compound  space group  system  functional  remark  result
gas-phase reaction SiCl(OMe)3 → SiCl(OMe)2 + OMe  -  -  a collision-limit estimate on ωB97M-V//PBE0-D3(BJ)  not checked against measurements  log10 of an upper bound on the high-pressure rate constant in s⁻¹ (200 °C) -36.8; log10 of an upper bound on the high-pressure rate constant in s⁻¹ (300 °C) -26.9; log10 of an upper bound on the high-pressure rate constant in s⁻¹ (400 °C) -20.0
β-Ga2O3  C2/m  interstitial C, charge +4, Cs symmetry, local vibrational mode: the highest of 4 found about its light atoms, mainly a stretch of O-C  PBEsol at r2SCAN's lattice  its lab check passed, but had no case like this; further local modes may be missing  harmonic wavenumber 1417 cm-1
Zn-Mo co-doped wurtzite GaN with 12.5% Zn and 4.17% Mo on the cation sites  -  zero stress, one Ga40Zn6Mo2N48 special quasirandom structure (SQS)  r2SCAN+rVV10  -  effective coordination number of N 3.9; mean bond length of N 1.947 Å
amorphous In-Zn mixed oxide with a molar In-to-Zn ratio of 1:5  -  O atom (neighbours Zn at 1.95 Å (which has 4 O), Zn at 1.98 Å (4 O), Zn at 2.03 Å (4 O), Zn at 2.06 Å (4 O); H at 2.18 Å; 2.18 Å from the defect) at interstitial H (charge 0; as H on metal; nearest metals Zn at 1.7 Å, Zn at 1.7 Å, Zn at 2.6 Å, Zn at 2.8 Å and Zn at 2.9 Å)  LAK on r2SCAN geometries  a learned potential made the glass; this form is never the stable one in HSE06  net s spin on the atom (in its PAW sphere) 0.005 electrons; net p spin on the atom (in its PAW sphere) 0.117 electrons
initially bare Pt(111), after adsorbing 7.5 O per nm²  -  removal of one surface atom as Pt(g), 0.80 nm² cell  r2SCAN+rVV10  not checked against measurements; a rebuilt layer, which a real surface needn't reach; an upper bound; r2SCAN+rVV10's magnetism here may be an artefact  removal energy (at the easiest site found, with any ligands taken from the surface) 6.65 eV
wurtzite-phase Al0.67Sc0.33N (0001) layer between two grounded C-terminated TiC (111) contacts  -  8 cation planes thick, ordered alloy with zigzag chains of the rarer cation, rock-salt TiC strained to fit the film, single domain, planes counted from the interface that the polarization points away from  r2SCAN+rVV10  not checked against measurements; the electrode is strained by up to 7.1%; an electrode reconstructed; an interface reacted  density of states at the Fermi level in cation plane 1 0.017 per eV per cation; density of states at the Fermi level in cation plane 2 0.0013 per eV per cation; density of states at the Fermi level in cation plane 3 0.00040 per eV per cation; density of states at the Fermi level in cation plane 4 7.7e-05 per eV per cation; density of states at the Fermi level in cation plane 5 0.00011 per eV per cation; density of states at the Fermi level in cation plane 6 0.00040 per eV per cation
pristine Ru(0001)  -  reaction RuO4 → RuO3* + O* at a full inhibitor layer of butylphosphonic acid (bound by BuPO3H2 → PC4H10O3* + ½ H2; 5.7 per nm²), 1.57 nm² supercell  rev-vdW-DF2//r2SCAN+rVV10  not checked against measurements; includes a rearrangement of the surface; other bonds change too; the inhibitors move aside, over an unknown barrier; the reference layer relaxed to a lower form  reaction energy (from the separated reactants to the adsorbed products) -2.87 eV
Al7BN8  Cm, #8  point defect Ta_{B}, alloy with ordered site occupancies  DD-RSH-CAM  -  distance from the Ta atom to its nearest neighbour, N (charge -1) 2.14 Å; displacement of the Ta atom from the lattice site (charge -1) 0.34 Å; distance from the Ta atom to its nearest neighbour, N (charge -2) 2.06 Å; displacement of the Ta atom from the lattice site (charge -2) 0.36 Å; distance from the Ta atom to its nearest neighbour, N (charge -4) 2.05 Å; displacement of the Ta atom from the lattice site (charge -4) 0.35 Å
θ-CuAl2 symmetric tilt grain boundary (101)[010] with substitutional Ag on Cu sites  -  segregant areal density 1.08 nm^-2  r2SCAN + Landauer transport  this method missed its lab check on pure metals' clean boundaries; a lower structure of the clean boundary exists; may not be converged  specific resistance added to the clean boundary's -0.008 fΩ m²; specific resistance 0.661 fΩ m²; mean electron reflection probability 39.2 %; Landauer conductance per area 0.5935 ×10¹⁵ S/m²
InGaZnO4 in a low-density amorphous state at 5.53 g/cm³  -  O atom (bonded to 2 In and 2 Ga; 3.10 Å from the defect) at an O vacancy holding one H (charge +1; as H on metal; the missing O was bonded to 2 In and 1 Ga; nearest metals In at 2.0 Å, In at 2.2 Å, Ga at 2.9 Å, Ga at 3.1 Å and Zn at 3.2 Å)  LAK on r2SCAN geometries  such values missed their lab check; a learned potential made the glass  quadrupole coupling C_Q of ¹⁷O 2.86 MHz
aqueous [Cu(C5H8NO2)(H2O)]  -  distorted T-shaped, singlet, ligand bound by 1 amine N and 1 carboxyl O; ligand, in any protonation state: L-prolinate  B3LYP-D4/C-PCM with no outer waters  -  bond length from Cu to the ligand's amine N 1.973 Å; bond length from Cu to the ligand's carboxyl O 2.210 Å; bond length from Cu to water 1.966 Å
HfO2:Mg (Pca2₁, 3.12% cation-site substitution, 1.56% of O sites vacant for charge balance)  -  epitaxially strained to the (111) plane of the polar phase at +1% biaxial strain, in its own lowest-energy orientation, single Hf31MgO63 SQS  r2SCAN+rVV10  -  mean Bader charge of Mg 1.77 e; mean Bader charge of Hf 2.73 e; mean Bader charge of O -1.37 e
RuAl (CsCl prototype) with Al replaced by Cl at the Σ5 [001](310) STGB  -  solute coverage 1.18 atoms/nm²  r²SCAN  -  shortest Cl-Ru distance 2.31 Å; shortest Cl-Al distance 2.62 Å; Bader charge of the Cl solute -0.69 e; expansion normal to the boundary, relative to the clean one 0.04 Å
molecular H2 trapped interstitially in an amorphous In/Ga/Zn oxide, In:Ga:Zn = 2:1:2  -  -  r²SCAN  a learned potential made the glass; not checked against measurements  standard deviation over sites beside voids of the lowest single-hop barrier (charge 0, from H2 to one H on metal and a hydroxyl) 0.03 eV; standard deviation over sites beside voids of the lowest single-hop barrier (charge 0, H2 moves to another place) 0.28 eV
3-atom Co cluster on θ-TaN(0001) with a full layer of NH in the sites of the next N  -  most stable structure located, not reacted with the substrate  r2SCAN+rVV10  this method missed its lab check; the program warned about an electronic state; the slab's magnetism may be an artefact; an idealized termination; the reference is hcp Co, though this method puts fcc lower  energy per atom relative to the bulk metal 1.73 eV
an extra Rh atom in amorphous HfSiO4  -  charge +3, mean over cells' lowest sites  r²SCAN  a learned potential made the glass  Bader charge of Rh 1.38 e; net spin moment 0 μB
a free-standing (-111) film of 5 cation layers cut from monoclinic (P21/c) ZrO2  -  with 1 H2O taken up on each face per 44 Å² cell  r2SCAN+rVV10  not checked against measurements; sensitive to the arrangement of H; the k-mesh can miss a band edge  ionisation energy (mean of both faces) 6.50 eV; electron affinity (mean of both faces) 2.28 eV; theoretical band gap (counting any surface states) 4.22 eV
substitutional Ni impurity at a lattice site 2.2 Å beneath the (111) surface of Rh  -  -  BEEF-vdW on rescaled rev-vdW-DF2 geometries  the same calculation in rev-vdW-DF2 missed its lab check on pure metals  substitution energy (Ni taken from ferromagnetic solid Ni, Rh returned to solid Rh) 0.15 eV; segregation energy (from the like site 4.3 Å deep, negative if this site is favored) -0.12 eV
R-type (parallel) bilayer InSe with the stacking sequence AbbA BccB  -  stacking listed bottom to top, anions in uppercase  DFT-LDA  not checked against measurements  valence band maximum relative to the vacuum above -5.798 eV; conduction band minimum relative to the vacuum above -4.731 eV
layered hexagonal phase of AlN with hafnium on 18.8% of the cation sites and a compensating cation-vacancy concentration of 6.25% of those sites, constrained to stay flat  -  zero stress, one Al36Hf9N48 special quasirandom structure (SQS)  r2SCAN+rVV10  -  effective coordination number of Al 4.4; mean bond length of Al 1.949 Å; effective coordination number of Hf 4.8; mean bond length of Hf 2.079 Å; effective coordination number of N 4.2; mean bond length of N 1.973 Å
fcc Ir Σ5 (310)[001] symmetric tilt grain boundary with Mo segregant  -  substitutional at Ir site, 1.07 solute atoms/nm²  r²SCAN  -  shortest Mo-Ir distance 2.62 Å; Bader charge of the Mo solute 1.26 e; expansion normal to the boundary, relative to the clean one 0.00 Å
D023 ZrAl3  I4/mmm  -  rev-vdW-DF2  -  energy of a Pm-3m structure above this one 0.027 eV/atom
Ga + Re system (two neutral atoms in free space)  -  lowest-energy state found, classical scattering from the repulsive branch, as a function of c.m. collision energy  scalar-relativistic LDA  not checked against measurements  momentum-transfer cross section (at 100 eV) 4.46 Å²; momentum-transfer cross section (at 300 eV) 2.87 Å²; momentum-transfer cross section (at 1000 eV) 1.64 Å²; momentum-transfer cross section (at 3000 eV) 0.929 Å²
diamond cubic Si  -  Se_{Si}-Se_{Si}, charge 0, atom: Se with 3 Si at 2.41 to 2.42 Å, part of the defect  HSE06 ΔSCF on r2SCAN geometries  such values missed their lab check, which had only other elements; one k-point can split like atoms by about 0.3 eV; less sure, as charge may have moved towards the hole  core-level Se 3d binding-energy shift (relative to Se on Si's site at charge 0) -0.60 eV
an isolated pair of neutral Ba and Ta atoms  -  lowest electronic state found, the interaction energy over the bare nuclei's repulsion  scalar-relativistic r2SCAN  not checked against measurements  screening function (0.4 Å apart) 0.0584; screening function (0.45 Å apart) 0.0454; screening function (0.5 Å apart) 0.0361; screening function (0.6 Å apart) 0.0237; screening function (0.7 Å apart) 0.0158; screening function (0.8 Å apart) 0.0107
In2O3 (amorphous)  -  In atom (with a share of the trapped electrons; neighbours O at 2.18, 2.20, 2.25 and 2.29 Å; nearest metal In at 2.93 Å; 4.2 Å from the defect) at interstitial H (charge -1; as a hydroxyl; nearest metals In at 2.6 Å, In at 2.7 Å, In at 3.0 Å, In at 3.2 Å and In at 3.2 Å)  r²SCAN  such values missed their lab check, which had only other elements; a learned potential made the glass; it may ionize in a larger cell; metals trap two of the electrons, and in HSE06 such forms are almost never as stable as charge +1; includes a lasting rearrangement of the glass; the sign means little, as η is near 1  quadrupole coupling C_Q of ¹¹⁵In 144 MHz; field-gradient asymmetry η 0.97
Mg-Si co-doped wurtzite GaN with 16.7% Mg and 16.7% Si on the cation sites  -  single-domain (0001) epitaxial film, 0% biaxial strain, alloy modeled by one Ga32Mg8Si8N48 SQS  GGA-PBEsol  not checked against measurements  piezoelectric constant e33 0.90 C/m²; piezoelectric constant e31 -0.45 C/m²; piezoelectric constant e15 -0.30 C/m²; piezoelectric constant e31,f of a clamped film -0.70 C/m²
amorphous In-Ga mixed oxide with a molar In-to-Ga ratio of 1:1  -  O atom (of those within 4 Å) whose 1s level changes most at an O vacancy (charge 0)  r2SCAN with a full core hole  such values missed their lab check; a learned potential made the glass; some sites may ionize in a larger cell; some sites aren't minima in HSE06; some sites include a lasting rearrangement of the glass  shift of the centroid of the O K-edge absorption (relative to the same atom without the defect, mean over 16 sites) -0.02 eV; shift of the centroid of the O K-edge absorption (relative to the same atom without the defect, lowest of 16 sites) -0.41 eV; shift of the centroid of the O K-edge absorption (relative to the same atom without the defect, highest of 16 sites) 0.35 eV; scatter (1σ) of the shift of the centroid of the O K-edge absorption (over 16 sites) 0.20 eV
aqueous-phase [Ga(C2H3O2)2(H2O)4]+  -  octahedral, singlet, ligand bound by 2 carboxyl O; ligand, in any protonation state: acetate  ωB97M-V/SMD//B3LYP-D4 with 12 explicit outer waters  -  total intrinsic atomic orbital charge on the outer waters 0.46 e
gaseous VOBr2  -  name: dibromooxovanadium  binary-encounter-Bethe (BEB) theory on Hartree-Fock orbitals with an ωB97M-V threshold  not checked against measurements; its ionization threshold is unsure; Hartree-Fock's electronic state may differ from DFT's  total electron-impact ionization cross section at 12 eV 0.222 Å²; total electron-impact ionization cross section at 15 eV 1.98 Å²; total electron-impact ionization cross section at 20 eV 4.83 Å²; total electron-impact ionization cross section at 30 eV 8.42 Å²; total electron-impact ionization cross section at 50 eV 11.1 Å²; total electron-impact ionization cross section at 70 eV 11.6 Å²
solid C12H28O4Si (SMILES CC(C)O[Si](OC(C)C)(OC(C)C)OC(C)C)  -  molecular crystal, space group I41/a, 2 formula units per primitive cell  rev-vdW-DF2  -  mean Si-O bond length 1.641 Å; shortest intermolecular H-H contact 2.34 Å; shortest intermolecular C-H contact 2.91 Å; shortest intermolecular O-H contact 2.67 Å
amorphous phase of CaMgSi2O6  -  reaction Si-O + H2O → Si-OH + H-O of one molecule with one Si-O bond, typical-bond average, N = 3  r2SCAN on r2SCAN+rVV10 geometries  barely checked against measurements; a learned potential made the glass; probably about 0.2 eV too low, to judge by coupled cluster on molecules; the search is unsure in glasses with a metal; at some sites the attacked bond doesn't fully break; at some sites a higher saddle may lie on the way; at some sites it includes a lasting rearrangement of the glass  transition-state energy (relative to the free gas and the empty glass) 1.34 eV